{"compound": "Ni-site Mo in the Σ5 (310)/[001] symmetric tilt GB of NiAl with the CsCl structure", "system": "1.29 solute atoms/nm²", "method": "DFT-PBEsol", "remark": "not checked against measurements", "ΔE_seg, most stable site, referenced to the like site in bulk NiAl (negative for binding) [eV]": -1.05}